LDA on r2SCAN+rVV10 geometries gives a free-standing (101) film of 8 cation layers cut from polar orthorhombic (Pca21) ZrO2 (polar axis c, at +1.5% biaxial strain, bare) (remark: not checked against measurements; includes the effect of the field from its faces' net charge; it may have no barrier to the lower form; only metastable) a surface excess energy per unit area, averaged over both sides and referenced to the equally strained crystal of 1.928 J/m^2 and an energy with respect to strain-free monoclinic bulk (P21/c) of 652.1 meV per cation.

LDA on r2SCAN+rVV10 geometries predicts that a free-standing (101) film of 8 cation layers cut from polar orthorhombic (Pmn21) HfO2 (indexed on a 3.4 × 5.1 × 3.8 Å cell, bare, faces named by its polarization as cut) (remark: not checked against measurements; the film left that phase as it relaxed, and what it became depends on the search) has a surface excess energy per unit area relative to the parent crystal, averaged over both sides of 2.001 J/m^2, an energy difference E − E_m (m: bulk monoclinic P21/c phase) of 509.0 meV per cation and a vacuum level (VL) offset of the +P face with respect to the −P face of 0.05 eV.

PBEsol on r2SCAN+rVV10 geometries gives a substrate-free Hf0.5Zr0.5O2 film with a thickness of 6 cation layers, cut parallel to the (001) plane of the polar Pca21 crystal (polar axis c, Hf and Zr in alternate planes, at +3% biaxial strain, bare, faces named by its polarization as cut) (remark: not checked against measurements; the film left that phase as it relaxed, and what it became depends on the search) a surface excess energy per unit area, averaged over both sides and referenced to the equally strained crystal of 1.231 J/m^2, an energy with respect to strain-free monoclinic bulk (P21/c) of 498.1 meV per cation and a vacuum level (VL) offset of the +P face with respect to the −P face of 0.00 eV.